Simulation summary

We ran DFT (LDA) on Ti2Pd2Au2InAl (P-4m2) and found that its DOS near EF (about ±0.2 eV) is 0.584 states/eV per atom.
When ordered GaP0.5Sb0.5 (Cm) is calculated with r2SCAN+D3(BJ), the formation energy per atom is -0.3 eV per atom.
When ordered LaP0.5Sb0.5 (P4/mmm) (in the unit cell of La2AsSb) is calculated with hybrid DFT (HSE06), the calculated Eg is 0.0 eV.
We ran MACE-MPA-0 (machine-learned potential) on Hf2Rh6C (Fm-3m) and found that its lowest optical-branch frequency at the BZ center (negative for an imaginary mode) is 82.66 cm^-1.
We ran DFT (r2SCAN) on NbCuCo4 (F-43m) (remark: without LO-TO splitting) and found that its maximum zone-center phonon frequency (no LO-TO splitting) is 393 cm^-1.
When Zn4Al3GaP4O4 (P1) is calculated with DFT-PBEsol, the longitudinal wave speed cL in a polycrystal is 6.109 km s⁻¹, the polycrystalline transverse sound velocity is 3.159 km s⁻¹ and the Debye temperature from elastic constants is 423.1 K.
We ran optPBE-vdW on Hf2V2N3 (I4/mmm) and found that its calculated Eg is 0.0 eV.
We ran GW (G₀W₀@r2SCAN) on LiCuAl2S4 (I-4) and found that its calculated Eg^dir is 3.456 eV.